Computed values

hybrid DFT (HSE06) gives polar orthorhombic (Pca21) HfO2 with Sr on 3.12% of the cation sites and W on 3.12% of the cation sites (relaxed lattice parameters and positions (zero stress), one Hf30SrWO64 SQS, no configurational averaging) (remark: not checked against measurements) a calculated band gap (counting any defect levels) of 4.01 eV.
HSE06 on r²SCAN+rVV10 geometries gives polar Pca2₁ HfO2 containing Er on 6.25% of cation sites together with compensating O-site vacancies on 1.56% of O sites (in-plane lattice fixed to the polar phase's (001) plane at 0% biaxial strain, most stable orientation of this phase, one Hf30Er2O63 special quasirandom structure) (remark: not checked against measurements; 4f levels left out) a calculated band gap (counting any defect levels) of 4.93 eV.
HSE06 on r²SCAN+rVV10 geometries predicts that polar Pca2₁ HfO2 containing In on 6.25% of cation sites together with compensating O-site vacancies on 1.56% of O sites ((001) film with εxx = εyy = -2% in the film plane, one Hf30In2O63 SQS supercell, all polar units switched together via the tetragonal phase) has a calculated band gap (at the transition state) of 5.21 eV.
DFT (r2SCAN) predicts that polar Pca2₁ Hf0.5Zr0.5O2 containing Ba on 6.25% of cation sites together with compensating O-site vacancies on 3.12% of O sites (in-plane lattice fixed to the polar phase's (001) plane at 0% biaxial strain, most stable orientation of this phase, one Hf15Zr15Ba2O62 special quasirandom structure) (remark: not checked against measurements) has a calculated band gap (counting any defect levels) of 4.27 eV.